First-principles data

At the PET-OMAD-S (machine-learned potential) level, Cd2HgZn2Se4S in Cm shows a ΔH$_{f}$ of -0.54 eV per atom.

At the PBEsol level, Ni$_{2}$CoSi$_{6}$ in No. 164 shows a ΔH$_{f}$ of -0.53 eV per atom.

At the SevenNet-0+D3(BJ) (machine-learned potential) level, InAlO3 in Cm shows a ΔH$_{f}$ of -2.25 eV per atom.

According to vdW-DF-cx, indium gallium aluminum oxide (In2GaAlO6) in #146 (remark: doubtful: it includes the strain energy of another functional's geometry) has a ΔH$_{f}$ of -2.09 eV per atom.

At the PET-OMat-S (machine-learned potential) level, SnSi6Ge7 in C2 shows a ΔH$_{f}$ of 0.04 eV per atom.

According to PBEsol, Pb$_{3}$CdCs$_{4}$Br$_{12}$ in No. 229 has a ΔH$_{f}$ of -1.39 eV per atom.

At the PBE level, GeSiCSn in No. 156 shows a ΔH$_{f}$ of 0.39 eV per atom.

At the PBEsol level, CdAl in R-3m shows a ΔH$_{f}$ of 0.10 eV per atom.

According to optB88-vdW, SnRh in No. 198 (remark: doubtful: it includes the strain energy of another functional's geometry) has a ΔH$_{f}$ of -0.15 eV per atom.

At the SevenNet-l3i5 (machine-learned potential) level, NbNO in No. 109 shows a ΔH$_{f}$ of -1.58 eV per atom.

At the PET-OMat-S (machine-learned potential) level, GaCaGeH in No. 156 shows a ΔH$_{f}$ of -0.43 eV per atom.

According to r2SCAN+rVV10, PtHfSe$_{3}$Te in No. 6 (remark: doubtful: it includes the strain energy of another functional's geometry) has a ΔH$_{f}$ of -0.85 eV per atom.

According to PBEsol, tetragonal Ni$_{2}$BaAs$_{2}$ in No. 139 has a ΔH$_{f}$ of -0.70 eV per atom.

At the vdW-DF-C09 level, cubic Laves phase Ni$_{2}$Hf shows a ΔH$_{f}$ of -0.51 eV per atom.

According to PBEsol, Sn$_{4}$KCsCl$_{10}$ in No. 97 (remark: doubtful: it includes the strain energy of another functional's geometry) has a ΔH$_{f}$ of -1.33 eV per atom.

At the LDA level, ZrBa$_{2}$Si$_{2}$O$_{8}$ in No. 100 shows a ΔH$_{f}$ of -3.37 eV per atom.

At the PET-OMat-S (machine-learned potential) level, WTiSi$_{4}$ in No. 22 shows a ΔH$_{f}$ of -0.45 eV per atom.

At the rev-vdW-DF2 level, a sheet of CrAsSe4 in P2/m (1 layer) shows a ΔH$_{f}$ of -0.15 eV per atom.

According to SCAN, θ-alumina (remark: doubtful: it includes the strain energy of another functional's geometry) has a ΔH$_{f}$ of -3.40 eV per atom. Experimentally, Al2O3 (α, R-3c) has a formation enthalpy of -400.4 kcal/mol, or -3.473 eV/atom (298.16 K).

According to r2SCAN, Ge$_{3}$Sb$_{2}$S$_{3}$Te$_{3}$ in No. 8 has a ΔH$_{f}$ of -0.08 eV per atom.

According to PBE, zinc-blende SiSn (remark: doubtful: it includes the strain energy of another functional's geometry) has a ΔH$_{f}$ of 0.15 eV per atom.

At the LDA level, VS2 in P-3m1 shows a ΔH$_{f}$ of -1.07 eV per atom.

According to LDA, FeMnV$_{2}$ in No. 123 (remark: doubtful: it includes the strain energy of another functional's geometry) has a ΔH$_{f}$ of -0.26 eV per atom.

At the PBE level, NbCoPb in F-43m (remark: doubtful: it includes the strain energy of another functional's geometry) shows a ΔH$_{f}$ of 0.15 eV per atom.

At the LDA level, lithium indium oxide in No. 166 (remark: doubtful: it includes the strain energy of another functional's geometry) shows a ΔH$_{f}$ of -1.99 eV per atom.

According to revPBE, WHfO$_{5}$ in No. 6 has a ΔH$_{f}$ of -2.60 eV per atom.

At the SCAN level, Zn4SnGeSi2N8 in P1 (remark: doubtful: it includes the strain energy of another functional's geometry) shows a ΔH$_{f}$ of -0.57 eV per atom.

At the SCAN level, InCuGe$_{2}$O$_{6}$ in No. 146 (remark: doubtful: it includes the strain energy of another functional's geometry) shows a ΔH$_{f}$ of -1.59 eV per atom.

According to PBE, GeHfSiO$_{6}$ in No. 3 (remark: doubtful: it includes the strain energy of another functional's geometry) has a ΔH$_{f}$ of -2.41 eV per atom.

At the PBE level, NiIrGe$_{2}$ in No. 31 (remark: doubtful: it includes the strain energy of another functional's geometry) shows a ΔH$_{f}$ of -0.33 eV per atom.

According to PBEsol+D3(BJ), Cd$_{4}$Hg$_{3}$ZnTe$_{8}$ in No. 5 (remark: doubtful: it includes the strain energy of another functional's geometry) has a ΔH$_{f}$ of -0.13 eV per atom.

At the r2SCAN level, a sheet of In3Se2S shows a ΔH$_{f}$ of -0.67 eV per atom.